DFT results

Task: estimate the r2SCAN on HSE06 geometries result for the Ir(Ti) defect in antiferrodistortive strontium titanate (charge +1, spin 1, about C1 symmetry) (remark: some of the distortion may be the host's own).
Answer: net spin on all the Ir atoms 1.08 electrons, net spin on all the O atoms 0.90 electrons, net spin on all the Sr atoms 0.01 electrons and net spin on all the Ti atoms 0.01 electrons